Calculated properties

We ran binary-encounter-Bethe (BEB) theory on G0W0 levels//ωB97X-D3(BJ) on gaseous ScCl (name: scandium monochloride) (remark: not checked against measurements; a ground state's spin is unsure; spin-contaminated) and found that its total ionisation cross section σ_ion for 8 eV electrons is 0.504 Å², its total ionisation cross section σ_ion for 10 eV electrons is 1.18 Å², its total ionisation cross section σ_ion for 12 eV electrons is 1.87 Å², its total ionisation cross section σ_ion for 15 eV electrons is 3.45 Å², its total ionisation cross section σ_ion for 20 eV electrons is 5.40 Å² and its total ionisation cross section σ_ion for 30 eV electrons is 7.48 Å².
We ran binary-encounter-Bethe (BEB) theory on G0W0 levels//ωB97X-D3(BJ) on gaseous GaMe2(iPr-amd) (name: (N,N'-diisopropylacetamidinato)dimethylgallium) (remark: not checked against measurements) and found that its total ionisation cross section σ_ion for 8 eV electrons is 0.0286 Å², its total ionisation cross section σ_ion for 10 eV electrons is 0.566 Å², its total ionisation cross section σ_ion for 12 eV electrons is 1.64 Å², its total ionisation cross section σ_ion for 15 eV electrons is 5.25 Å², its total ionisation cross section σ_ion for 20 eV electrons is 13.5 Å² and its total ionisation cross section σ_ion for 30 eV electrons is 25.4 Å².